According to r2SCAN, the Zr-Zn-Ag-In compound Zr2ZnAgIn2 (space group No. 187) (remark: doubtful: the cell and its end members may not have kept one structure) has a mixing energy relative to ZrAgIn and ZrZnIn in the P63/mmc structure of 5.100 meV atom⁻¹.